DFT results

r²SCAN gives the Σ = 5 (210) symmetric tilt boundary about [001] in fcc copper decorated with substitutional tungsten (GB coverage: 1 W/(0.14 nm²), loading: tension along the GB normal, T: 0 K, lateral lattice: fixed, bicrystal: 30 sites, min. width: 3.6 Å, GB spacing: 12 Å, strain reference: clean bicrystal length) a distance between the Cu-Cu neighbours that the load stretches most (at 0% strain) of 2.55 Å and a radius of the largest void, to the nearest nucleus (at 0% strain) of 2.0 Å.